Computed values

At the DFT-PBEsol level, monoclinic Ba₂MgB₂O₆ in C2/m shows a formation energy from the elements of -2.8 eV/atom. At the DFT-PBEsol level, Mg2ThS4 in Cmmm shows a formation energy from the elements of -1.5 eV/atom. At the r2SCAN+rVV10 level, orthorhombic MgInNO in Pmc2₁ (remark: doubtful: it includes the strain energy of another functional's geometry) shows a formation energy from the elements of -1.3 eV/atom. At the DFT-PBEsol level, orthorhombic SrMg₂BiSb in Cmcm shows a formation energy from the elements of -0.6 eV/atom. At the hybrid DFT (HSE06) level, rhombohedral Mg₃Sn₂Se₅ in R-3m shows a formation energy from the elements of -0.9 eV/atom. At the hybrid DFT (HSE06) level, rhombohedral Zn₂Al₃ in R-3m (remark: doubtful: it includes the strain energy of another functional's geometry) shows a formation energy from the elements of 0.0 eV/atom. According to DFT (LDA), tetragonal LaLu₂Cu in P4mm has a formation energy from the elements of 0.0 eV/atom. According to hybrid DFT (HSE06), tetragonal FeMo₅Ge₂ in P-4m2 has a formation energy from the elements of 0.0 eV/atom. At the DFT-PBEsol level, trigonal RbAg₃Te₂ in P-3m1 shows a formation energy from the elements of -0.3 eV/atom. According to BEEF-vdW, orthorhombic HfZr₂VN₄ in Pmmm (remark: doubtful) has a formation energy from the elements of -1.4 eV/atom. According to DFT (r2SCAN), orthorhombic Tl₃ClBr₂ in Immm has a formation energy from the elements of -1.1 eV/atom. According to DFT-PBEsol, monoclinic Pt₈SnGe in C2/m has a formation energy from the elements of -0.2 eV/atom. According to HSE06+D3(BJ), Hg3GeSe4 in C2 has a formation energy from the elements of -0.2 eV/atom. According to SG4, orthorhombic LaRh₂ZnIn₂ in Cccm (remark: doubtful: it includes the strain energy of another functional's geometry) has a formation energy from the elements of -0.5 eV/atom. According to BLYP, cubic Cu₆Si₂N in Fm-3m (remark: doubtful: it includes the strain energy of another functional's geometry) has a formation energy from the elements of 0.4 eV/atom. At the LAK level, cubic Pt₇Ag in Fm-3m (remark: doubtful: it includes the strain energy of another functional's geometry) shows a formation energy from the elements of 0.0 eV/atom. According to MACE-MPA-0+D3(BJ) (machine-learned potential), ScIn3Se4Te2 in Cm has a formation energy from the elements of -0.7 eV/atom. According to PET-OMAD-S (machine-learned potential), tetragonal Cd₂SeTe in I-42d has a formation energy from the elements of -0.5 eV/atom. At the DFT-PBEsol level, tetragonal InZr₆Al in P4/mmm shows a formation energy from the elements of -0.3 eV/atom. At the hybrid DFT (HSE06) level, orthorhombic GaAlB₂Sb₄ in Pmm2 shows a formation energy from the elements of 0.2 eV/atom. According to DFT (r2SCAN), monoclinic Cu₂Al₂SeS₃ in C2 has a formation energy from the elements of -0.9 eV/atom. According to RPA@r2SCAN, tetragonal WCrN in P4/nmm has a formation energy from the elements of -0.2 eV/atom. At the DFT (r2SCAN) level, tetragonal LiAgSc₂S₄ in I-4 shows a formation energy from the elements of -1.6 eV/atom. At the DFT-PBEsol level, cubic Zr₂MoAu in Fm-3m shows a formation energy from the elements of -0.3 eV/atom.